Simulation summary

Q: What does r2SCAN+rVV10 give for triclinic C8H19N3O2SSn2 [P-1, #2]?
A: The Sn 5p PDOS per atom integrated over occupied states is 1.2, the normalized first moment of the occupied Sn 5p projected density of states about the VBM is -3.81 eV, the C 2p PDOS per atom integrated over occupied states is 3.1, the normalized first moment of the occupied C 2p projected density of states about the VBM is -5.06 eV, the O 2p PDOS per atom integrated over occupied states is 4.9 and the normalized first moment of the occupied O 2p projected density of states about the VBM is -3.51 eV.

Q: What does r2SCAN+rVV10 give for NaZn2GaBr6 [C2/c]?
A: The Zn 3d PDOS per atom integrated over occupied states is 10, the normalized first moment of the occupied Zn 3d projected density of states about the VBM is -6.73 eV, the Ga 4s PDOS per atom integrated over occupied states is 1.9, the normalized first moment of the occupied Ga 4s projected density of states about the VBM is -2.88 eV, the Ga 4p PDOS per atom integrated over occupied states is 0.9 and the Br 4p PDOS per atom integrated over occupied states is 5.6.

Task: estimate the r2SCAN+rVV10 result for W2TeSe3 [Pm].
Answer: Se 4p PDOS per atom integrated over occupied states 4.3 and mean energy of the filled selenium 4p states measured from the Fermi level -3.66 eV

Task: estimate the r2SCAN+rVV10 result for C10H11CdNO8 [P-1].
Answer: N 2p PDOS per atom integrated over occupied states 3.7, normalized first moment of the occupied N 2p projected density of states about the VBM -5.29 eV, H 1s PDOS per atom integrated over occupied states 0.5, normalized first moment of the occupied H 1s projected density of states about the VBM -6.53 eV, Cd 4d PDOS per atom integrated over occupied states 10 and normalized first moment of the occupied Cd 4d projected density of states about the VBM -6.65 eV